Simulation summary

With HSE06 ΔSCF on r2SCAN geometries, we obtain for a P atom occupying a N lattice site in aluminum nitride (AlN) (charge +4, atom: Al with 4 N at 1.83 to 2.01 Å, 2 Al at 2.55 to 2.56 Å and 1 P at 2.57 Å, 2.6 Å from the defect) (remark: such values missed their lab check, which had only other elements; metastable, as the same atoms form a lower defect; an unsure alignment) an Al 2p BE shift vs. pristine crystal of 2.15 eV.
With PBEsol ΔSCF on r2SCAN geometries, we obtain for interstitial Fe in α-Al2O3 (R-3c) (charge +2, atom: Al with 6 O at 1.83 to 1.98 Å and 1 Fe at 2.22 Å, 2.2 Å from the defect) (remark: such values missed their lab check, which had only other elements; the ground state's spin is unsure) an Al 2p BE shift vs. pristine crystal of 0.75 eV.